Simulation summary

Q: What does WC give for HfTiB₄ (P6/mmm, hexagonal) (+3.6% strain along [0001], no Poisson relaxation)?
A: The average DOS within approximately ±0.2 eV of the Fermi level is 0.118 states/eV per atom, the E_strained − E_unstrained is 15.76 meV atom⁻¹ and the σ_uniaxial (tensile > 0) is 15.28 GPa.

Q: What does DFT-PBEsol give for Hf₄ZrN₅ (I4/m, tetragonal) (+1.6% (001) biaxial strain)?
A: The average DOS within approximately ±0.2 eV of the Fermi level is 0.315 states/eV per atom, the E_strained − E_unstrained is 11.93 meV atom⁻¹ and the average in-plane stress (tensile positive) is 10.20 GPa.

Q: What does DFT (r2SCAN) give for MgHgS₂ (P4/mmm, tetragonal)?
A: The average DOS within approximately ±0.2 eV of the Fermi level is 0.190 states/eV per atom and the mean magnitude of the group velocity on the Fermi surface is 5.270 10⁵ m/s.

Q: What does RPBE give for Hf2Zr3C5 (R-3m)?
A: The average DOS within approximately ±0.2 eV of the Fermi level is 0.147 states/eV per atom.

Task: estimate the DFT-PBEsol result for BiFeO₃ (R3m, rhombohedral).
Answer: average DOS within approximately ±0.2 eV of the Fermi level 0.564 states/eV per atom, spin polarization near EF -58.54 % and largest atomic spin magnetic moment 2.699 Bohr magnetons
Experiment gives BiFeO3 (perovskite, R3c) an ordered moment of 3.7 μB (for Fe, neutron diffraction).

Q: What does DFT-PBE give for TiNbN₂ (P4/mmm, tetragonal)?
A: The average DOS within approximately ±0.2 eV of the Fermi level is 0.446 states/eV per atom and the mean magnitude of the group velocity on the Fermi surface is 7.953 10⁵ m/s.

Task: estimate the DFT-PBEsol result for cubic CoO (Fm3̄m, cubic) (remark: not the ground state).
Answer: average DOS within approximately ±0.2 eV of the Fermi level 1.935 states/eV per atom, mean magnitude of the group velocity on the Fermi surface 1.109 10⁵ m/s, spin polarization near EF -80.86 % and largest atomic spin magnetic moment 2.564 Bohr magnetons
Experimentally, it has an ordered moment of 3.8 μB (NaCl type, for Co, extrapolated to 0 K).

Q: What does LDA+SOC give for moncheite (PtTe₂)?
A: The average DOS within approximately ±0.2 eV of the Fermi level is 0.462 states/eV per atom and the mean magnitude of the group velocity on the Fermi surface is 5.376 10⁵ m/s.

Q: What does RPBE give for Rb₂Zn₃GeAs₄ (C222, orthorhombic) (remark: doubtful)?
A: The average DOS within approximately ±0.2 eV of the Fermi level is 0.102 states/eV per atom.

Task: estimate the r2SCAN+D3(BJ) result for hcp Na.
Answer: average DOS within approximately ±0.2 eV of the Fermi level 0.445 states/eV per atom and mean magnitude of the group velocity on the Fermi surface 11.03 10⁵ m/s

Task: estimate the LDA (VWN) result for CsCl-type AlRu.
Answer: average DOS within approximately ±0.2 eV of the Fermi level 0.793 states/eV per atom and mean magnitude of the group velocity on the Fermi surface 5.579 10⁵ m/s

Task: estimate the DFT (r2SCAN) result for PbSn (I4̄m2, tetragonal).
Answer: average DOS within approximately ±0.2 eV of the Fermi level 0.534 states/eV per atom and mean magnitude of the group velocity on the Fermi surface 12.20 10⁵ m/s

Task: estimate the DFT-PBEsol result for AgGaSeTe (P3m1, trigonal) (-1.6% strain applied along the [0001] axis).
Answer: average DOS within approximately ±0.2 eV of the Fermi level 0.361 states/eV per atom, mean magnitude of the group velocity on the Fermi surface 6.420 10⁵ m/s and σ_uniaxial (tensile > 0) -1.078 GPa

Task: estimate the DFT (LDA) result for a 2D form of FeSe (uniaxially strained by +2% along a shortest lattice vector) (remark: doubtful).
Answer: average DOS within approximately ±0.2 eV of the Fermi level 0.648 states/eV per atom, E_strained − E_unstrained 2.046 meV atom⁻¹ and 2D uniaxial stress σ (positive in tension) 0.984 N/m

Q: What does DFT-PBEsol give for Co₃Cu (P6̄m2, hexagonal)?
A: The average DOS within approximately ±0.2 eV of the Fermi level is 0.981 states/eV per atom, the mean magnitude of the group velocity on the Fermi surface is 2.791 10⁵ m/s, the spin polarization near EF is -65.59 %, the largest atomic spin magnetic moment is 1.551 Bohr magnetons, the direction-averaged Drude plasma frequency is 5.741 eV and the ωp (basal plane) is 5.989 eV.

Q: What does DFT-PBE give for Hg₂STe (P4/mmm, tetragonal)?
A: The average DOS within approximately ±0.2 eV of the Fermi level is 0.476 states/eV per atom and the mean magnitude of the group velocity on the Fermi surface is 6.261 10⁵ m/s.

Task: estimate the DFT-PBEsol result for rock-salt HfC (pressure: 15 GPa).
Answer: average DOS within approximately ±0.2 eV of the Fermi level 0.142 states/eV per atom, direction-averaged Drude plasma frequency 3.534 eV and ρ × λ (directional average) 27.91 10⁻¹⁶ Ω m²

Q: What does r2SCAN+D3(BJ) give for KCu₄Se₃ (P4/mmm, tetragonal) (+2.4% strain applied along the [100] axis)?
A: The average DOS within approximately ±0.2 eV of the Fermi level is 0.430 states/eV per atom.

Task: estimate the r2SCAN+rVV10 result for PtNiTe₂ (R3m, rhombohedral) (+2.25% (0001) biaxial strain).
Answer: average DOS within approximately ±0.2 eV of the Fermi level 0.509 states/eV per atom and mean magnitude of the group velocity on the Fermi surface 7.082 10⁵ m/s

Task: estimate the DFT (LDA) result for δ-NbN.
Answer: average DOS within approximately ±0.2 eV of the Fermi level 0.500 states/eV per atom and mean magnitude of the group velocity on the Fermi surface 8.221 10⁵ m/s

Task: estimate the revPBE result for Pt₂Ni₂GeSi₃ (Pm, monoclinic).
Answer: average DOS within approximately ±0.2 eV of the Fermi level 0.312 states/eV per atom

Q: What does revPBE give for TiMoN2 (P63/mmc) (-2% biaxial strain in the (0001) plane)?
A: The average DOS within approximately ±0.2 eV of the Fermi level is 0.568 states/eV per atom.

Task: estimate the optB88-vdW result for VAsI (P6̄m2, hexagonal).
Answer: average DOS within approximately ±0.2 eV of the Fermi level 0.601 states/eV per atom, spin polarization near EF 97.20 % and largest atomic spin magnetic moment 2.955 Bohr magnetons

Q: What does DFT (r2SCAN) give for PbSiCSn (Pmm2, orthorhombic) (fixed GeSiCSn cell)?
A: The average DOS within approximately ±0.2 eV of the Fermi level is 0.230 states/eV per atom and the mean magnitude of the group velocity on the Fermi surface is 9.269 10⁵ m/s.